(11-20)-oriented MgBe<sub>2</sub>P<sub>2</sub> surface [P-3m1, No. 164], 12.7 Å thick film | HSEsol | electron affinity: 3.70 eV
Y<sub>3</sub>RhGe<sub>3</sub> [P-1, No. 2], neutral Ge vacancy (next to 1 Ge, 1 Rh and 7 Y), 28-atom supercell | hybrid DFT (HSE06) | density of states within about 0.4 eV of the Fermi level: 0.483 states/eV per atom
sodium hexafluorobismuthate [R-3], neutral sodium vacancy defect (v<sub>Na</sub>), supercell of 32 atoms | DSH | net spin moment of the cell: 1 μB
(100)-oriented TiIr<sub>2</sub> surface [Cmmm, No. 65], 5.8 Å thick film | DFT (r2SCAN) | mean distance to the nearest neighbour: 2.643 Å | distance between the film's outermost nuclei: 3.861 Å | shortest distance between two atoms: 2.605 Å
Sc<sub>3</sub>RhGaAl<sub>2</sub>Sn<sub>2</sub>, thin (010)-oriented layer, approximately 12 Å in thickness, {10-10}-oriented in the parent hexagonal frame, zirconium in place of the outermost scandium | DFT-PBEsol | density of states within about 0.2 eV of the Fermi level: 0.320 states/eV per atom
A15 Mo<sub>3</sub>Ge, Ge-site Co, substitution level 1/8 | DFT-PBEsol | density of states within about 0.4 eV of the Fermi level: 0.572 states/eV per atom
(0001)-oriented η-TiNi<sub>3</sub> surface [P6<sub>3</sub>/mmc, No. 194], 18.5 Å thick film | LDA (VWN) (remark: doubtful: it includes the strain energy of another functional's geometry) | surface energy: 2.57 J/m2
MgY<sub>2</sub>S<sub>3</sub> [P-3m1, No. 164], neutral S vacancy (next to 3 Mg and 3 Y), 24-atom supercell | DFT (r2SCAN) | mean outward shift of the defect site's first shell of neighbours: -0.046 Å | largest shift of a host atom: 0.084 Å
M'-type lutetium tantalate, Lu-site Cr, substitution level 1/4 | DFT (r2SCAN) | net spin moment of the cell: 3 μB | largest spin moment on one atom: 2.855 μB
NaRaIrH6 [F-43m], (110) surface, 8.4 Å film | hybrid DFT (HSE06) (remark: doubtful: the cells may differ in a second way, such as a distortion that only some of them made, so their differences needn't come from the stated change) | surface energy: 0.38 J/m2
Sc6PdSi2 [P31m], Bi substituting for Si, 1 in 6 | DFT-PBEsol (remark: doubtful: the cells may differ in a second way, such as a distortion that only some of them made, so their differences needn't come from the stated change) | substitution energy: 0.03 eV
InAl<sub>5</sub>P<sub>6</sub> [C222, No. 21] | PBEsol0 | calculated widest gap near the Fermi level: 2.930 eV | calculated gap between filled and empty levels: 2.930 eV